Computed values

| Compound | Symmetry | Theory | Result |
|---|---|---|---|
| Na2PbI4 | Cmmm, orthorhombic | PET-OMat-S (machine-learned potential) | V/N 40.7 Å³/atom |
| Sc2ZrPt3 | Immm, orthorhombic | PET-OMat-S (machine-learned potential) | V/N 19.1 Å³/atom |
| Ag2CdSiS4 | I-42m, tetragonal | r2SCAN+SOC | reciprocal of the direction-averaged inverse hole effective mass 0.978 m₀ |
| Bi2TlO4F | C2/m, monoclinic | DFT (PBEsol) | static relative permittivity 40.0 |